First-principles data

As measured, BaF2 (fluorite, Fm-3m) has an electronic permittivity of 2.17 (298 K). r2SCAN meta-GGA gives PbCl2-type barium fluoride an ion-clamped dielectric constant (r²SCAN) of 2.46.
r2SCAN meta-GGA gives LiGa2IBr6 (#4) an ion-clamped dielectric constant (r²SCAN) of 3.18.
r2SCAN meta-GGA predicts that Mg2WTe2Cl4 (#160) has an ion-clamped dielectric constant (r²SCAN) of 6.68.
r2SCAN meta-GGA predicts that CsTlTiO3 (Cmcm) has an ion-clamped dielectric constant (r²SCAN) of 4.04.